Simulation summary

r2SCANh run on half-Heusler LiCdP (F-43m) finished: calculated band-gap energy = 1.58 eV; vs measured: band gap 1.3 eV (half-Heusler)
DD-r2SCANH with spin-orbit coupling run on K3UO2F5 (#88) finished: calculated band-gap energy = 8.17 eV